Computed values

Crystal & System & Functional & Total magnetic moment per atom [Bohr magnetons per atom] \\
\hline
F4 Fe1 Mg1 & (100)-oriented film, ~10 Å slab cut parallel to the {110} planes of the tetragonal parent structure & r²SCAN & 0.67 \\